Relaxed structures from a DFT study of interstitial O near the interface of amorphous ZrO2 on amorphous Al2O3

They can include metastable forms and reference structures, such as a clean host or a free molecule. Learned potentials proposed many of the starting structures, and made any amorphous part.

A periodic cell (Al52O159Zr40, charge +2), relaxed in r2SCAN:
251
Lattice="11 0 0 0 11 0 0 0 23.5601" pbc="T T T"
Al 3.205 7.104 0.146
O 0.653 4.495 0.155
Zr 10.963 6.536 0.168
Zr 4.588 2.276 0.417
Zr 1.045 9.443 0.383
O 2.27 0.119 0.591
O 9.558 3.101 0.564
O 3.677 5.389 0.574
O 7 7.205 0.589
Zr 8.085 1.786 0.826
Zr 7.969 8.891 1.045
O 10.013 8.268 1.05
Zr 4.412 9.992 1.051
O 1.567 7.521 1.327
O 8.531 10.911 1.434
O 4.311 7.757 1.464
O 7.406 4.948 1.606
O 0.809 1.909 1.673
O 6.244 9.799 1.764
Zr 5.335 5.8 1.879
O 4.301 1.065 1.98
O 4.978 3.66 2.014
O 10.165 5.834 2.125
Zr 10.97 3.768 2.155
O 0.712 9.802 2.401
O 6.942 1.597 2.612
Zr 2.056 0.577 2.767
O 3.305 9.854 2.768
Zr 10.623 8.035 3.032
O 1.609 4.277 3.055
O 8.449 8.907 3.124
Zr 2.956 7.915 3.315
Zr 8.278 5.309 3.392
O 3.919 6.13 3.4
O 6.616 6.653 3.416
Zr 7.399 10.748 3.427
Zr 5.182 2.366 3.573
O 9.478 3.565 3.59
O 1.226 7.04 3.944
O 3.32 1.542 4.132
O 9.055 0.677 4.222
O 6.935 3.876 4.223
O 9.378 6.938 4.402
O 0.991 0.737 4.496
O 6.045 9.539 4.481
Zr 2.645 4.95 4.572
O 4.392 3.872 4.699
Zr 7.446 7.911 4.886
O 10.908 8.944 4.943
Zr 8.361 2.462 5.027
O 6.5 1.405 5.19
O 3.432 8.311 5.278
Zr 10.426 10.799 5.503
O 1.807 3.368 5.66
O 7.527 5.932 5.717
O 8.498 9.601 5.703
Zr 2.401 1.414 5.966
Zr 5.825 4.708 5.957
Zr 10.884 7.109 6.017
O 1.571 5.882 6.127
Zr 4.812 9.463 6.173
O 10.054 1.942 6.287
O 10.168 5.13 6.298
O 4.205 0.438 6.38
O 4.151 5.85 6.444
O 7.653 3.409 6.727
O 6.508 8.288 6.693
O 1.446 10.802 6.765
O 4.871 3.229 7.195
Zr 0.722 4.093 7.205
Zr 5.875 1.438 7.425
O 1.057 8.079 7.415
Zr 8.466 5.191 7.531
Zr 2.885 6.939 7.525
Zr 7.898 9.616 7.614
O 10.059 10.415 7.565
O 7.886 0.743 7.709
O 9.338 7.279 7.675
O 1.58 2.276 7.949
O 6.395 5.339 7.976
O 3.737 8.775 7.984
O 5.899 10.353 7.95
Zr 9.667 1.534 8.264
O 10.009 3.695 8.442
Zr 0.939 9.889 8.394
O 1.483 5.507 8.506
Zr 5.079 4.242 8.995
O 4.199 1.074 9.059
O 6.299 2.533 9.205
O 3.921 6.219 9.419
O 8.665 9.276 9.541
Zr 4.426 10.032 9.543
O 0.095 0.624 9.561
O 8.581 5.537 9.587
O 3.204 3.714 9.711
Zr 2.301 1.763 9.824
O 2.331 10.488 9.825
Zr 9.497 7.304 9.877
O 9.04 2.078 10.145
O 1.698 7.684 10.114
O 0.407 8.392 10.122
O 5.98 8.467 10.108
Zr 2.048 5.318 10.412
O 0.906 3.62 10.626
Zr 9.615 3.975 10.628
O 5.892 10.898 10.821
Zr 5.625 1.874 11.006
O 5.534 4.132 11.049
O 10.733 5.95 11.049
Zr 4.78 7.162 11.051
Zr 7.452 9.606 11.189
O 3.758 8.905 11.306
Zr 10.27 0.845 11.49
O 3.722 1.731 11.495
O 8.577 7.76 11.576
O 1.346 1.404 11.816
O 8.314 0.32 11.948
Zr 1.703 8.976 11.868
O 3.158 6.16 12.019
O 8.272 4.374 12.115
O 6.322 6.484 12.213
O 10.249 2.743 12.284
Al 6.566 4.708 12.303
O 0.039 10.074 12.313
Al 0.962 3.162 12.387
Al 10.805 6.221 12.842
O 6.509 2.137 12.851
Al 2.809 1.254 12.957
Al 7.683 7.285 13.129
O 1.084 7.461 13.053
O 7.165 9.049 13.125
O 0.814 4.798 13.173
Al 8.165 1.355 13.488
O 2.191 10.461 13.462
O 2.28 2.904 13.585
O 9.179 6.218 13.658
O 4.309 0.641 13.796
O 9.888 0.755 13.844
Al 2.784 6.57 13.768
O 6.654 4.555 14.066
O 3.509 8.191 14.075
Al 0.357 10.691 14.117
Al 8.439 4.53 14.202
Al 5.676 1.561 14.341
O 8.683 2.802 14.459
O 4.433 5.842 14.493
Al 3.706 10.017 14.488
O 7.066 0.478 14.657
Al 6.936 9.707 14.756
Al 1.569 4.112 14.858
O 6.859 7.242 14.852
O 0.909 1.196 15.098
Al 10.262 2.127 15.104
Al 4.957 7.529 15.075
O 2.019 5.843 15.233
O 5.283 9.383 15.194
Al 5.395 4.595 15.293
O 10.847 9.637 15.414
O 10.856 3.854 15.457
O 5.238 2.764 15.582
O 8.238 9.194 15.822
O 8.454 5.183 15.977
O 3.218 10.877 15.994
Al 8.193 7.347 16.102
Al 2.239 1.385 16.222
O 2.433 3.221 16.171
O 9.963 7.095 16.38
O 9.673 1.228 16.51
Al 10.26 5.221 16.602
Al 9.306 10.429 16.58
O 4.285 7.271 16.724
Al 0.056 8.457 16.71
O 5.821 4.865 17.044
Al 2.351 6.313 16.972
Al 5.537 2.43 17.38
O 1.625 7.939 17.374
O 7.278 2.88 17.521
Al 7.615 4.695 17.497
O 0.761 5.538 17.481
Al 4.16 10.514 17.479
O 7.277 7.165 17.625
O 5.409 0.741 17.712
O 8.008 0.015 17.792
Al 8.535 1.684 17.753
O 10.323 9.683 17.833
O 2.543 1.571 17.927
Al 5.521 7.641 17.929
Al 2.561 3.43 17.961
O 9.617 4.45 18.143
O 3.196 5.203 18.098
O 5.369 9.357 18.104
O 2.714 10.137 18.446
O 4.398 3.174 18.61
Al 4.9 4.99 18.662
Al 6.694 10.397 18.782
Al 2.025 8.659 18.955
O 1.167 3.566 19.075
Al 0.175 5.044 19.139
O 7.567 5.135 19.237
O 9.112 2.111 19.331
O 5.293 6.621 19.328
Al 7.867 7.033 19.431
Al 10.62 10.405 19.43
Al 2.47 0.62 19.476
O 7.447 8.929 19.595
O 0.67 0.775 19.664
O 9.581 6.971 19.692
Al 8.8 3.893 19.783
O 0.596 9.022 19.919
O 4.181 0.12 20.151
O 1.005 6.264 20.171
O 2.996 7.858 20.159
O 6.741 0.492 20.299
Al 0.805 2.436 20.408
O 5.267 4.471 20.47
O 2.569 2.063 20.553
Al 3.881 3.213 20.607
Al 10.88 7.575 20.625
O 9.389 10.788 20.597
Al 8.276 1.321 20.728
O 10.313 4.154 20.726
Al 2.579 6.287 21.01
O 3.136 10.442 20.999
O 7.838 3.104 21.095
Al 5.649 6.117 21.188
O 7.157 7.047 21.169
Al 7.115 8.797 21.312
O 2.894 4.537 21.363
Al 5.364 0.384 21.468
Al 3.862 8.756 21.465
O 5.01 2.286 21.641
O 5.503 9.446 21.631
Al 6.342 3.504 21.848
O 4.256 6.96 21.978
O 0.33 2.375 22.154
O 10.984 8.059 22.338
Al 9.441 10.611 22.34
O 8.419 1.03 22.51
Al 10.265 3.825 22.576
O 6.32 5.105 22.604
O 8.248 9.315 22.582
O 1.876 6.349 22.683
O 9.338 5.476 22.924
Al 2.416 4.533 23.135
O 3.025 8.877 23.116
O 10.981 10.926 23.099
O 5.048 0.367 23.221
Al 1.212 1.504 23.491
O 6.546 2.724 23.516
O 2.692 2.763 23.453
Al 7.687 5.692 23.541

A periodic cell (Al52O159Zr40, charge +2), relaxed in r2SCAN:
251
Lattice="11 0 0 0 11 0 0 0 23.5601" pbc="T T T"
O 0.684 4.501 0.147
Al 3.243 7.141 0.067
Zr 0.004 6.545 0.151
Zr 4.667 2.305 0.427
Zr 1.066 9.446 0.367
O 9.602 3.088 0.514
O 2.207 0.128 0.649
O 3.716 5.423 0.55
O 7.04 7.229 0.555
Zr 8.104 1.812 0.794
O 10.081 8.283 1.057
Zr 8.032 8.883 1.061
Zr 4.487 9.959 1.075
O 1.636 7.537 1.271
O 4.336 7.792 1.408
O 8.517 10.927 1.428
O 7.423 4.981 1.604
O 0.802 1.928 1.696
O 6.294 9.709 1.836
Zr 5.347 5.817 1.856
O 4.444 1.058 1.957
O 4.983 3.686 2.008
O 10.191 5.858 2.132
Zr 10.972 3.794 2.15
O 0.776 9.758 2.438
O 7.013 1.661 2.638
O 3.372 9.877 2.748
Zr 2.028 0.555 2.771
O 1.611 4.289 3.048
Zr 10.65 8.009 3.055
O 8.511 8.932 3.144
Zr 2.962 7.932 3.259
Zr 8.273 5.328 3.395
O 3.936 6.156 3.373
O 6.638 6.689 3.403
Zr 7.405 10.77 3.376
Zr 5.188 2.391 3.579
O 9.47 3.568 3.579
O 1.279 7.007 3.883
O 3.308 1.548 4.09
O 6.928 3.916 4.234
O 9.021 0.645 4.307
O 9.384 6.935 4.421
O 0.971 0.736 4.504
O 6.099 9.605 4.523
Zr 2.618 5.013 4.559
O 4.37 3.901 4.684
Zr 7.448 7.936 4.902
Zr 8.351 2.478 5.029
O 10.957 8.928 4.962
O 6.454 1.476 5.205
O 3.439 8.358 5.223
Zr 10.43 10.772 5.536
O 1.803 3.405 5.647
O 7.496 5.966 5.747
O 8.578 9.493 5.783
Zr 2.384 1.446 5.942
Zr 5.793 4.734 5.958
O 1.514 5.918 6.131
Zr 10.805 7.129 6.09
Zr 4.789 9.482 6.163
O 10.057 1.988 6.3
O 10.117 5.131 6.305
O 4.182 0.462 6.355
O 4.107 5.881 6.427
O 7.63 3.423 6.735
O 6.48 8.315 6.706
O 1.431 10.839 6.785
O 4.832 3.253 7.193
Zr 0.688 4.104 7.187
Zr 5.841 1.458 7.399
O 1.035 8.108 7.436
Zr 2.842 6.949 7.537
Zr 8.428 5.191 7.557
Zr 7.86 9.641 7.641
O 10.046 10.445 7.602
O 7.865 0.761 7.668
O 9.343 7.257 7.726
O 1.562 2.314 7.942
O 6.354 5.349 7.988
O 3.7 8.796 7.977
O 5.863 10.387 7.958
Zr 9.64 1.565 8.261
Zr 0.921 9.912 8.407
O 9.977 3.724 8.461
O 1.459 5.506 8.508
O 4.112 1.068 9.033
Zr 5.042 4.245 9.001
O 6.242 2.524 9.205
O 3.886 6.232 9.421
Zr 4.386 10.045 9.542
O 0.086 0.678 9.564
O 8.525 5.55 9.623
O 8.612 9.286 9.558
O 3.171 3.73 9.741
Zr 2.265 1.778 9.816
Zr 9.444 7.315 9.921
O 2.283 10.473 9.879
O 9.001 2.096 10.149
O 1.657 7.686 10.105
O 0.366 8.396 10.113
O 5.946 8.485 10.11
Zr 2.017 5.336 10.421
O 0.859 3.655 10.636
Zr 9.594 3.994 10.639
O 5.845 10.92 10.818
Zr 5.602 1.895 11.029
O 5.529 4.148 11.051
O 10.686 5.986 11.075
Zr 4.753 7.172 11.054
Zr 7.396 9.63 11.215
O 3.729 8.905 11.313
Zr 10.235 0.868 11.49
O 3.697 1.744 11.491
O 8.535 7.816 11.625
O 1.314 1.432 11.82
Zr 1.667 9.009 11.828
O 8.273 0.336 11.955
O 3.143 6.165 12.033
O 8.263 4.399 12.145
O 6.296 6.506 12.222
O 10.218 2.757 12.294
Al 6.554 4.735 12.306
O 10.996 10.092 12.298
Al 0.93 3.186 12.394
O 6.485 2.155 12.867
Al 10.785 6.257 12.869
Al 2.779 1.276 12.952
O 1.085 7.489 13.06
O 0.778 4.819 13.182
Al 7.63 7.323 13.158
O 7.032 9.076 13.155
O 2.162 10.469 13.416
Al 8.132 1.364 13.503
O 2.262 2.93 13.58
O 9.146 6.265 13.681
O 4.287 0.644 13.783
O 9.853 0.761 13.842
Al 2.772 6.596 13.779
O 6.641 4.6 14.068
O 3.546 8.214 14.089
Al 0.33 10.703 14.101
Al 8.426 4.547 14.194
Al 5.643 1.574 14.352
O 8.654 2.814 14.468
O 4.409 5.871 14.529
Al 3.654 10.034 14.451
O 7.032 0.488 14.67
Al 6.882 9.72 14.812
Al 1.553 4.108 14.865
O 6.809 7.29 14.891
O 0.883 1.208 15.076
Al 10.239 2.135 15.097
Al 4.932 7.543 15.131
O 1.997 5.844 15.24
Al 5.388 4.623 15.296
O 10.834 3.858 15.45
O 5.215 9.47 15.371
O 10.831 9.639 15.398
O 5.206 2.812 15.549
O 8.234 9.19 15.812
O 3.113 10.844 15.937
O 8.438 5.204 15.976
Al 8.198 7.33 16.108
Al 2.201 1.359 16.238
O 2.392 3.205 16.188
O 9.972 7.086 16.384
O 9.653 1.224 16.498
Al 10.245 5.2 16.617
Al 9.316 10.425 16.559
Al 0.054 8.455 16.694
O 4.304 7.314 16.78
O 5.831 4.895 17.041
Al 2.291 6.261 16.992
Al 4.299 10.344 17.227
Al 5.499 2.408 17.331
O 1.619 7.91 17.337
O 5.316 0.728 17.509
O 7.242 2.856 17.502
Al 7.621 4.662 17.495
O 0.737 5.486 17.519
Al 8.506 1.667 17.738
O 7.322 7.169 17.659
O 10.341 9.695 17.818
O 8.006 10.987 17.779
O 2.491 1.55 17.941
Al 2.538 3.395 17.982
Al 5.57 7.612 17.964
O 9.59 4.381 18.115
O 3.192 5.178 18.09
O 5.487 9.334 18.152
O 2.89 10.072 18.346
O 4.407 3.159 18.593
Al 4.902 4.972 18.646
Al 6.827 10.268 18.84
Al 2.093 8.65 18.881
O 1.167 3.531 19.151
Al 0.151 5.021 19.203
O 7.582 5.119 19.23
O 9.098 2.069 19.315
O 5.289 6.592 19.344
Al 2.65 0.499 19.437
Al 7.954 6.981 19.447
Al 10.666 10.379 19.428
O 0.827 0.639 19.74
O 9.679 6.892 19.652
O 7.579 8.873 19.672
Al 8.794 3.853 19.77
O 0.653 8.988 19.856
O 3.022 7.904 20.145
O 6.664 0.439 20.239
O 1.085 6.237 20.156
Al 0.982 2.3 20.41
O 2.737 1.975 20.499
O 5.312 4.445 20.46
Al 3.954 3.204 20.606
Al 10.963 7.547 20.594
O 3.763 10.6 20.631
O 9.406 10.788 20.564
Al 8.224 1.289 20.702
O 10.24 4.24 20.735
Al 2.653 6.299 20.997
O 7.816 3.061 21.054
Al 5.671 6.11 21.174
O 7.219 6.986 21.17
Al 5.252 0.284 21.392
O 2.948 4.513 21.357
Al 7.188 8.727 21.386
Al 3.913 8.878 21.369
O 5.07 2.237 21.634
O 5.601 9.387 21.743
Al 6.364 3.51 21.84
O 4.274 6.966 21.936
O 0.418 2.404 22.112
O 0.017 8.053 22.305
Al 9.47 10.624 22.311
O 8.421 1.022 22.482
Al 10.308 3.847 22.539
O 6.325 5.118 22.594
O 8.344 9.29 22.601
O 1.906 6.336 22.654
O 9.367 5.493 22.949
O 4.295 0.329 23.049
O 3.028 8.92 23.024
Al 2.456 4.538 23.129
O 10.994 10.944 23.085
O 5.774 0.41 23.304
Al 1.227 1.538 23.519
O 2.736 2.772 23.488
O 6.61 2.845 23.536
Al 7.704 5.702 23.523

A periodic cell (Al52O159Zr40, charge +2), relaxed in r2SCAN:
251
Lattice="11 0 0 0 11 0 0 0 23.5601" pbc="T T T"
O 0.699 4.453 0.151
Zr 0.005 6.5 0.175
Al 3.219 7.067 0.208
Zr 1.102 9.415 0.379
Zr 4.595 2.208 0.466
O 7.111 7.202 0.486
O 2.319 0.079 0.587
O 9.573 3.044 0.566
O 3.715 5.344 0.579
Zr 8.071 1.754 0.846
O 10.084 8.229 1.057
Zr 8.028 8.867 1.078
Zr 4.471 9.933 1.116
O 1.648 7.49 1.295
O 8.579 10.9 1.394
O 4.368 7.7 1.495
O 7.414 4.919 1.593
O 0.864 1.893 1.658
O 6.304 9.749 1.805
Zr 5.335 5.726 1.924
O 4.3 1.013 2.022
O 4.979 3.602 2.028
O 10.194 5.798 2.101
Zr 0.002 3.739 2.182
O 0.746 9.767 2.387
O 6.917 1.546 2.594
Zr 2.066 0.547 2.779
O 3.323 9.813 2.782
O 1.617 4.285 3.074
Zr 10.636 8.024 3.062
O 8.5 8.905 3.129
Zr 2.978 7.875 3.334
Zr 8.289 5.293 3.393
O 3.94 6.08 3.43
O 6.651 6.659 3.374
Zr 7.418 10.728 3.492
Zr 5.169 2.318 3.623
O 9.493 3.562 3.6
O 1.233 7.03 3.931
O 3.283 1.549 4.136
O 9.07 0.716 4.202
O 6.937 3.881 4.223
O 9.376 6.913 4.396
O 0.972 0.713 4.484
O 6.028 9.509 4.473
Zr 2.645 4.933 4.632
O 4.393 3.845 4.723
Zr 7.444 7.899 4.886
Zr 8.352 2.477 5.046
O 10.88 8.937 4.967
O 6.493 1.387 5.161
O 3.418 8.294 5.256
Zr 10.402 10.808 5.522
O 8.44 9.661 5.639
O 1.775 3.353 5.652
O 7.491 5.945 5.723
Zr 2.351 1.383 5.992
Zr 5.804 4.711 5.994
Zr 10.861 7.113 6.063
O 1.551 5.882 6.157
Zr 4.781 9.421 6.178
O 4.172 0.392 6.301
O 10.034 1.953 6.301
O 10.142 5.146 6.309
O 4.118 5.836 6.474
O 7.659 3.427 6.735
O 6.503 8.28 6.685
O 1.33 10.826 6.787
O 4.835 3.215 7.207
Zr 0.696 4.09 7.211
Zr 5.774 1.399 7.436
O 1.058 8.07 7.441
Zr 8.451 5.223 7.558
Zr 2.842 6.902 7.639
Zr 7.832 9.657 7.59
O 9.949 10.426 7.576
O 7.8 0.777 7.671
O 9.326 7.32 7.659
O 1.56 2.302 7.931
O 5.837 10.335 7.947
O 6.382 5.288 7.999
O 3.745 8.731 7.993
Zr 9.565 1.585 8.272
O 9.973 3.722 8.444
Zr 0.782 9.857 8.446
O 1.525 5.428 8.527
O 3.999 0.986 8.895
Zr 5.051 4.199 9.029
O 6.179 2.428 9.235
O 4.037 6.1 9.445
O 0.017 0.707 9.537
O 8.451 9.309 9.521
Zr 4.336 10.024 9.545
O 8.57 5.582 9.595
Zr 2.265 1.762 9.784
O 3.182 3.659 9.801
Zr 9.451 7.432 9.911
O 2.213 10.413 9.861
O 5.872 8.493 10.147
O 0.067 8.702 10.082
O 8.95 2.152 10.152
O 2.077 7.452 10.159
Zr 2.061 5.356 10.476
O 0.793 3.719 10.634
Zr 9.603 4.049 10.627
O 5.822 10.936 10.742
Zr 5.651 1.891 11.118
O 5.582 4.086 11.077
O 10.663 6.066 11.083
Zr 4.667 7.195 11.072
Zr 7.333 9.645 11.212
O 3.696 8.967 11.389
Zr 10.198 0.87 11.475
O 3.733 1.608 11.453
O 8.488 7.86 11.62
Zr 1.572 8.982 11.585
O 1.305 1.452 11.758
O 8.221 0.369 11.958
O 3.223 6.053 12.142
O 8.277 4.454 12.174
O 6.251 6.538 12.226
O 10.195 2.741 12.302
Al 6.558 4.787 12.305
O 10.961 10.117 12.302
Al 0.902 3.189 12.361
Al 2.757 1.252 12.906
O 6.489 2.16 12.949
Al 10.783 6.309 12.859
O 1.129 7.5 13.018
Al 7.599 7.362 13.148
O 0.731 4.829 13.184
O 6.975 9.104 13.176
O 2.146 10.479 13.386
Al 8.129 1.367 13.537
O 2.265 2.949 13.506
O 9.138 6.332 13.703
Al 2.741 6.673 13.777
O 4.246 0.683 13.856
O 9.821 0.741 13.874
O 6.645 4.639 14.072
O 3.564 8.236 14.15
Al 0.339 10.689 14.055
Al 8.433 4.571 14.156
Al 5.636 1.567 14.409
O 8.668 2.842 14.483
Al 3.599 10.044 14.456
O 4.395 5.9 14.618
O 7.033 0.493 14.724
Al 1.563 4.162 14.793
Al 6.865 9.724 14.841
O 6.792 7.32 14.918
O 0.888 1.241 15
Al 10.248 2.143 15.082
O 1.969 5.917 15.236
Al 4.927 7.568 15.169
Al 5.394 4.643 15.295
O 10.861 9.666 15.416
O 10.874 3.867 15.474
O 5.202 9.506 15.454
O 5.22 2.847 15.56
O 8.249 9.19 15.803
O 8.46 5.225 15.975
O 3.058 10.809 15.982
Al 2.234 1.411 16.102
O 2.465 3.273 16.078
Al 8.22 7.332 16.086
O 10.001 7.105 16.398
O 9.665 1.228 16.496
Al 9.348 10.425 16.514
Al 10.275 5.214 16.588
Al 0.088 8.476 16.708
O 4.29 7.359 16.837
Al 2.363 6.364 16.968
O 5.846 4.905 17.054
Al 4.329 10.358 17.229
Al 5.502 2.438 17.318
O 5.298 0.769 17.446
O 1.667 8.001 17.408
O 7.253 2.867 17.499
Al 7.631 4.668 17.474
O 0.762 5.592 17.505
Al 8.493 1.648 17.713
O 7.353 7.166 17.668
O 2.367 1.644 17.805
O 10.311 9.675 17.821
O 8.018 10.969 17.789
Al 2.526 3.474 17.871
O 3.207 5.217 18.04
Al 5.599 7.621 17.994
O 9.642 4.404 18.121
O 5.515 9.349 18.227
O 2.968 10.197 18.506
O 4.358 3.166 18.56
Al 4.893 4.975 18.627
Al 6.912 10.21 18.894
Al 2.143 8.739 18.969
O 1.178 3.655 19.053
O 7.632 5.101 19.222
Al 0.121 5.174 19.175
Al 2.294 0.674 19.253
O 9.064 2.056 19.3
O 5.304 6.572 19.356
Al 8.039 6.939 19.425
Al 10.573 10.409 19.408
O 0.542 0.857 19.542
O 9.789 6.773 19.661
O 7.725 8.825 19.68
Al 8.81 3.816 19.756
O 0.639 9.064 19.872
O 1.14 6.267 20.181
O 3.044 7.945 20.236
O 6.696 0.399 20.273
O 2.542 2.116 20.342
Al 0.678 2.506 20.356
O 5.335 4.386 20.426
Al 3.931 3.192 20.541
Al 0.025 7.58 20.62
O 9.393 10.79 20.622
Al 8.241 1.276 20.722
O 10.345 4.043 20.705
Al 2.695 6.286 21.034
O 3.837 10.481 21.002
O 2.522 10.949 21.014
O 7.828 3.047 21.065
O 7.292 6.918 21.133
Al 5.747 6.028 21.157
O 2.973 4.502 21.346
Al 7.305 8.647 21.393
O 4.995 2.144 21.543
Al 4.057 8.662 21.533
Al 5.411 0.263 21.555
O 5.715 9.328 21.674
Al 6.333 3.417 21.831
O 4.354 6.875 21.944
O 0.379 2.337 22.134
O 0.069 8.032 22.326
Al 9.471 10.634 22.381
O 8.369 0.994 22.504
Al 10.306 3.774 22.613
O 6.376 5.03 22.567
O 8.408 9.249 22.612
O 1.944 6.305 22.683
O 9.392 5.42 22.905
Al 2.465 4.492 23.119
O 3.15 8.836 23.119
O 0.022 10.918 23.115
O 5.165 0.308 23.302
O 2.735 2.711 23.401
Al 1.25 1.452 23.478
O 6.513 2.669 23.484
Al 7.726 5.639 23.525
